1. one Al atom on a free-standing trigonal-prismatic (1H) MoS2 monolayer with two adjacent S top-bottom pairs missing, at the highest point of the minimum-energy path through the sheet: r2SCAN+rVV10 E_def(sheet) 3.06 eV
2. EtCpH adsorbed on Al-terminated RuAl(100), EtCpH: 1-ethylcyclopentadiene: RPBE//rev-vdW-DF2 (remark: the same calculation in rev-vdW-DF2 missed its lab check) adsorption energy, with more negative values meaning stronger binding -0.30 eV, formation energy with CH4(g) and H2(g) as reference states 7.64 eV
3. isolated MgO(110) slab of 10 cation planes built from the B1 (Fm-3m) phase, 2 by 2 cell, each surface having taken up 2 NH3 for every 50 Å²: one-shot HSE06 on r2SCAN+rVV10 orbitals and geometries (remark: not checked against measurements; sensitive to the arrangement of H) ionisation energy change ΔIE from the bare film (bulk band-edge reference, two-face average) -0.04 eV
4. bond scission of adsorbed CF3 that gives CF2* and F* on iridium (211): harmonic transition-state theory on RPBE//rev-vdW-DF2 log10(k1/s⁻¹), forward step, T = 200 °C 11.9, log10(k1/s⁻¹), forward step, T = 300 °C 12.0, log10(k1/s⁻¹), forward step, T = 400 °C 12.1, log10 of the reverse rate constant in s⁻¹ at 300 °C, per site at unit coverages 5.7
5. amorphous In-Ga-Zn oxide (In:Ga:Zn = 5:1:6), In atom (neighbours O at 2.03, 2.13, 2.22 and 2.24 Å; H at 1.85 Å; nearest metal Ga at 2.85 Å; 1.85 Å from the defect) at an O vacancy holding one H (charge -1; as H on metal; the missing O was bonded to 1 In, 1 Ga and 2 Zn; nearest metals Zn at 2.0 Å, In at 2.1 Å, Zn at 2.3 Å, Ga at 2.4 Å and Zn at 2.9 Å): LAK on r2SCAN geometries (remark: such values missed their lab check, which had only other elements; a learned potential made the glass; it may ionize in a larger cell; metals trap two of the electrons, and in HSE06 such forms are almost never as stable as charge +1) quadrupole coupling constant C_Q of ¹¹⁵In 126 MHz, quadrupolar asymmetry parameter ηQ 0.51
6. Ti(N(CH3)2)Cl adsorbed on Si-terminated C54-TiSi2(111): r2SCAN+rVV10//rev-vdW-DF2 (remark: the same calculation in rev-vdW-DF2 missed its lab check) formation energy w.r.t. Ti(s) + CH4(g) + NH3(g) + HCl(g) + H2(g) -1.35 eV
7. MoF6 adsorbed on B-precovered Mo(110) with 23.2 B atoms per nm², lateral cell area: 1.12 nm²: rev-vdW-DF2 net charge of the adsorbed species by Bader analysis -0.25 e, adsorption-induced work function change 0.52 eV, highest adsorbate normal-mode frequency (harmonic approximation) 704 1/cm
8. Ru at the Σ11 (113)[1-10] symmetric tilt grain boundary in fcc Rh, one solute atom per 0.84 nm²: r²SCAN (remark: this method missed its lab check) min E_seg vs. substitutional solute in bulk Rh (E_seg < 0: segregation favored) -0.01 eV
9. NH2CH2CH2NH + H channel of gas-phase H2NCH2CH2NH2 dissociation, parent molecule: ethylenediamine: PBE0-D3(BJ)//ωB97X-D3(BJ) (remark: not checked against measurements) BDE(0 K) 4.04 eV
10. the gas-phase ion-pair formation e⁻ + GaEtCl2 → GaEtCl⁺ + Cl⁻ + e⁻: r2SCAN-D4//ωB97X-D3(BJ) (remark: not checked against measurements) Eth (thermochemical, 0 K) 7.70 eV
11. Σ3 asymmetric tilt grain boundary joining (44-5) and (-2-27) planes about a [1-10] tilt axis in CsCl-type NiAl: r²SCAN (remark: not checked against measurements) separation energy 4.22 J m⁻²
12. EtOH adsorbed on Ge(100)-(2×1), with one H on each dimer atom, molecularly adsorbed at 0.78 per nm²: r2SCAN+rVV10 adsorption-induced deformation energy of the surface 0.01 eV, E(adsorbate in adsorbed geometry) − E(relaxed free adsorbate) 0.01 eV, interaction energy of adsorbate and substrate frozen in their adsorbed geometries -0.37 eV, ΔEc,nl on adsorption (nonlocal dispersion term) -0.20 eV
13. (001) face of bare monoclinic HfO2, ordered monolayer of the thiol C2H6S (R-SH → RS* + H*, R = ethyl, H* on a surface anion): rev-vdW-DF2 (remark: not checked against measurements; a small difference, which magnifies errors) incremental reaction energy per added molecule (2.53 → 3.79 nm⁻², negative if exothermic) -1.1 eV
14. an interstitial O2 molecule in amorphous In-Ga oxide (In:Ga = 1:2), charge 0, as a triplet O2 molecule, with O bonded to no metal, and O bonded to no metal: r²SCAN (remark: a learned potential made the glass) r(O–O) 1.211 Å, highest harmonic LVM wavenumber of the defect in a rigid host 1528 1/cm, average net Bader charge on that O -0.08 e
15. interstitial hydrogen in amorphous InGaZnO4 quenched at 270 K/ps, averaged over sites: HSE06 (remark: a learned potential made the glass; not checked against measurements; only 14 of 32 sites gave a value; in r2SCAN it would probably ionise first at some sites; a larger cell would probably lower r2SCAN's barrier at some sites) easiest single-hop barrier for conversion of metal-bound hydrogen to hydroxyl, charge state -1 1.10 eV
16. O interstitial in amorphous In-Zn-O (In:Zn = 1:1), at a site where it rests at charge 0 as a peroxide ion, with O bonded to Zn at 2.16 Å, In at 2.18 Å, In at 2.30 Å, and O bonded to Zn at 2.16 Å, In at 2.16 Å, In at 2.39 Å: DD-PBE0 (remark: a learned potential made the glass; not checked against measurements, and a related check on crystals missed; a single hole may be bound too weakly; one site in one model; a lower form of another sort isn't counted) effective electron–electron correlation energy U -1.18 eV
17. the aqueous oxidation of the Si-Si bond of SiF2-Si on an edge of a ten-atom cage cut from silicon and capped with H, as on a (100) face (a cluster model of silicon) by HO2⁻, 3 further explicit waters, etchant at 1 mol/L, multistep oxidation: r2SCAN-D4/SMD//B3LYP-D4 (remark: this method missed its lab check; the change with temperature is unreliable; rough, as its top isn't a saddle) common logarithm of the transition-state theory (TST) rate per bond per second in 1 molar etchant at 80 °C 7.4
18. cyclo[CH(SiH3)CHCHCHCH]* → C5H5* + SiH3* on the Si-terminated IrSi(011) surface (b < a < c): harmonic transition-state theory on rev-vdW-DF2 (remark: this method missed its lab check on barriers; a much lower path may exist; it probably has a faster way to split) log10(k1/s⁻¹), forward step, T = 200 °C -8.8, log10(k1/s⁻¹), forward step, T = 300 °C -5.2, log10(k1/s⁻¹), forward step, T = 400 °C -2.6, log10 of the reverse rate constant in s⁻¹ at 300 °C, per site at unit coverages -12.7, log10 of the probability of reaction per surface impingement from the gas at 300 °C -9.5
19. hexagonal Zr5InPb3 [P63/mcm], r2SCAN-optimized geometry: r²SCAN specific Sharvin conductance, (0001) plane 0.413 ×10¹⁵ S/m², specific Sharvin conductance, (10-10) plane 0.217 ×10¹⁵ S/m², specific Sharvin conductance, (11-20) plane 0.219 ×10¹⁵ S/m², specific Sharvin conductance, (10-11) plane 0.367 ×10¹⁵ S/m²
20. a-In-Ga-O (cation ratio In:Ga = 3:1), O atom (neighbours In at 2.04 Å (which has 6 O), In at 2.10 Å (6 O), In at 2.11 Å (6 O)), defect-free, melt-quenched sample 3, broadened by 1 eV, energy scale aligned to the experimental peak of ZnO: LAK with a full core hole on r2SCAN geometries (remark: such values missed their lab check; a learned potential made the glass) photon energy at which the O K-edge absorption cross section first reaches 0.25 Mb 530.96 eV, centre of gravity of the oxygen K-edge X-ray absorption spectrum over 528–548 eV 538.44 eV, 1st peak energy in O K-XANES (of 2 peaks) 533.0 eV, absorption peak position E_peak at the O K edge (peak 2 of 2) 538.3 eV
21. an isolated pair of neutral Na and Fe atoms, lowest electronic state found, head-on collision, by centre-of-mass energy: scalar-relativistic LDA (remark: not checked against measurements) classical turning point at 1000 eV 0.4144 Å, classical turning point at 3000 eV 0.2692 Å
22. O interstitial in amorphous Ga-Zn-O (Ga:Zn = 1:1), charge -2, as an oxide ion, with O bonded to Ga at 1.85 Å, Zn at 1.91 Å, Zn at 1.95 Å: r²SCAN (remark: a learned potential made the glass) highest harmonic LVM wavenumber of the defect in a rigid host 575 1/cm, Bader partial charge on that oxygen -1.29 e
23. gas-phase reaction YOCl⁻ → YO + Cl⁻: ωB97M-V//ωB97X-D3(BJ) (remark: not checked against measurements) dissociation energy (T = 0 K) 2.48 eV
24. WO2(OH)-OWO2OH + HF2⁻ + NH4⁺ reaction (aqueous, W-O cleavage, WO3 cluster model), 3 additional explicit water molecules, 1 M preassociated etchant, incoming ligand binds to the metal first: r2SCAN-D4/SMD//B3LYP-D4 (remark: this method missed its lab check; includes the metal's uptake of water; the metal may hold too few waters; forms with a further bridge, which can be much lower, were left out) Gibbs energy change ΔG for forming the prereaction complex from the separated reactants at 25 °C -46.1 kJ mol⁻¹, Gibbs free energy of the first transition state (W-F bond formation) relative to the separated reactants at 25 °C -17.5 kJ mol⁻¹, free energy of intermediate 1 (bond not yet cleaved, new ligand other than water bound to the metal) at 25 °C with respect to the separated reactants -58.8 kJ mol⁻¹, Gibbs energy change from the separated reactants to transition state 2 (formation of the W–F bond accompanied by hydrogen transfer) at 25 °C -41.3 kJ mol⁻¹, G(INT2) − G(separated reactants) at 25 °C (bond intact, new non-aqua ligand on the metal) -89.0 kJ mol⁻¹, free energy of the third transition state (W-O bond breaking) with respect to the isolated reactants at 25 °C -40.5 kJ mol⁻¹